Computed values

1. orthorhombic BeSiSb2 (Aem2): SevenNet-l3i5 (machine-learned potential) transverse wave speed cT in a polycrystalline solid 2.374 km s⁻¹, Debye characteristic temperature from elastic data 272.4 K